{"formula": "V3CuN", "sg": "Pm-3m, #221", "xc": "PET-OMat-S (machine-learned potential)", "shear modulus (Hill average) [GPa]": 55.17, "Young's modulus (Hill average) [GPa]": 152.3, "elastic constant C11 [GPa]": 356.2, "elastic constant C12 [GPa]": 138.9, "elastic constant C44 [GPa]": 33.77, "Poisson's ratio (Hill average)": 0.380}
{"formula": "RbCdInCl6", "sg": "P312, #149", "xc": "SevenNet-l3i5 (machine-learned potential)", "shear modulus (Hill average) [GPa]": 4.32, "Young's modulus (Hill average) [GPa]": 11.78, "elastic constant C11 [GPa]": 32.37, "elastic constant C12 [GPa]": 18.06, "elastic constant C13 [GPa]": 9.78, "elastic constant C33 [GPa]": 12.21}
{"formula": "Ga3BN2P2", "sg": "P-4m2, #115", "xc": "MACE-MPA-0 (machine-learned potential)", "shear modulus (Hill average) [GPa]": 51.74, "Young's modulus (Hill average) [GPa]": 130.9, "elastic constant C11 [GPa]": 160.0, "elastic constant C12 [GPa]": 35.56, "elastic constant C13 [GPa]": 72.66, "elastic constant C33 [GPa]": 160.9}
{"formula": "ZrSc5C3", "sg": "Cm, #8", "xc": "PET-OMat-S (machine-learned potential)", "shear modulus (Hill average) [GPa]": 45.93, "Young's modulus (Hill average) [GPa]": 115.5, "highest zone-centre vibration of the computed cell [cm⁻¹]": 545.1, "energy of mixing from Sc2C and Zr2C in the R-3m structure [meV/atom]": 6.912, "Poisson's ratio (Hill average)": 0.257, "longitudinal speed of sound in a polycrystal [km/s]": 6.180}
{"formula": "Mg2GeSiN4", "sg": "I-4, #82", "xc": "GAM", "shear modulus (Hill average) [GPa]": 97.96, "Young's modulus (Hill average) [GPa]": 242.6, "elastic constant C11 [GPa]": 263.9, "elastic constant C12 [GPa]": 83.49, "elastic constant C13 [GPa]": 127.2}
{"formula": "Ga2AlNAs2", "sg": "I-4m2, #119", "xc": "PET-OMat-S (machine-learned potential)", "shear modulus (Hill average) [GPa]": 46.29, "Young's modulus (Hill average) [GPa]": 116.8, "elastic constant C11 [GPa]": 158.5, "elastic constant C12 [GPa]": 32.30, "elastic constant C13 [GPa]": 58.57, "elastic constant C33 [GPa]": 120.7}
{"formula": "Mg3ZnN", "sg": "Pm-3m, #221", "xc": "SevenNet-0 (machine-learned potential)", "shear modulus (Hill average) [GPa]": 20.65, "Young's modulus (Hill average) [GPa]": 54.76, "elastic constant C11 [GPa]": 74.04, "elastic constant C12 [GPa]": 41.61, "elastic constant C44 [GPa]": 24.28, "Poisson's ratio (Hill average)": 0.326}
{"formula": "In2AlAs2Sb", "sg": "I-4m2, #119", "xc": "PBEsol", "shear modulus (Hill average) [GPa]": 26.10, "Young's modulus (Hill average) [GPa]": 67.56, "elastic constant C11 [GPa]": 96.14, "elastic constant C12 [GPa]": 27.85, "elastic constant C13 [GPa]": 42.70, "elastic constant C33 [GPa]": 73.65}